First-principles data

r²SCAN run on LiTcO4 (space group Fd-3m, cubic) finished: net spin moment = 0.00 μB/atom
r²SCAN+D4 run on CeHg3Se2F6 (space group P-3m1, trigonal) finished: density = 6.34 g/cc, formation energy ΔEcp relative to the most competing phases = 63 meV atom⁻¹
r²SCAN, of the electrons alone, at long wavelengths run on K2Zn3O4 (space group C2/c, monoclinic) finished: index of refraction (n) = 1.874, birefringence magnitude = 0.044
r²SCAN run on Tl2HgS2 (space group C2/m) finished: atomic volume = 30.2 Å^3/atom